| Compound | Symmetry | Case | Theory | Remark | Result |
|---|---|---|---|---|---|
| cubic lanthanum dihydride | - | (110) facet, film thickness 7.9 Å | r2SCAN meta-GGA | doubtful: it includes the strain energy of another functional's geometry | surface energy 0.93 J m-2 |
| magnesium zinc oxide (MgZnO2) | P-4m2 | Ag_Zn, 1 in every 8 substituted | DFT-LDA | - | cell length a 3.217 Å; unit cell dimension c 4.500 Å; average distance from the dopant site to its 4 nearest neighbors 2.167 Å; per-atom volume change ΔV/V0 1.657 % |
| cobalt indium antimonide (Co2InSb) | C2/m | (100) facet, film thickness 12.1 Å | DFT (PBE) | - | density of states within about 0.2 eV of the Fermi energy 0.934 states/eV per atom |
| Ga3Al3PAs5 | P3m1 | - | WC | - | calculated largest energy gap near the Fermi level 0.539 eV; calculated HOMO-LUMO gap 0.539 eV |
| As4S2Se2Br3Cl | Pm | - | MACE-MPA-0+D3(BJ) (machine-learned potential) | - | largest normal-mode wavenumber at the simulation cell's Brillouin-zone center 350.4 cm-1 |
| CdHg3Se4 | P-42m | neutral Cd vacancy, under -0.5% of biaxial strain in the (001) plane, 32-atom cell, from the pure elements | DFT (PBEsol) | - | formation energy E_f 2.62 eV |
| WC-type VN | P-6m2 | (11-20) surface, 6.9 Å film | PET-OMAD-S (machine-learned potential) | - | surface energy 3.40 J m-2 |
| cobalt | - | (10-10) surface slab, approximately 11 Å thick, with Rh on the outermost Co sites | LDA (VWN) | - | calculated E_gap 0.00 eV |
| ferric bromide | R-3 | nanosheet, 2-layer | DFT (PBE) | - | total magnetic moment per atom 1.25 μ_B/atom |
| MoPt2-type VNi2 | - | (100) facet, film thickness 7.5 Å | rev-vdW-DF2 | - | density of states within about 0.2 eV of the Fermi energy 1.084 states/eV per atom |
| Nb2CN | P3m1 | (11-20) facet, film thickness 8.1 Å | DFT (PBEsol) | - | mean nearest-neighbour distance 2.001 Å; vertical distance between the film's topmost and bottommost nuclei 6.646 Å; minimum interatomic distance 1.956 Å |
| Ru-Ir compound Ru3Ir | Imm2 | (100) facet, film thickness 4.0 Å | DFT (PBE) | - | density of states within about 0.2 eV of the Fermi energy 1.617 states/eV per atom |